First-principles data

## ordered Zr<sub>2</sub>Ta<sub>0.5</sub>Nb<sub>0.5</sub>MoN<sub>4</sub> (Fmm2, No. 42), (001) plane strained biaxially by +1%
DFT-PBEsol results
atomic volume: 11.0 Å^3/atom

## SnGeSeTe (P4/mmm)
DFT-PBEsol results
atomic volume: 26.5 Å^3/atom

## Sc<sub>3</sub>Ni<sub>9</sub>Ga<sub>4</sub> intermetallic (Pm-3m, No. 221)
DFT-PBE results
atomic volume: 13.2 Å^3/atom

## PbCu<sub>2</sub> intermetallic (I4/mmm, No. 139)
DFT-PBE results
atomic volume: 17.9 Å^3/atom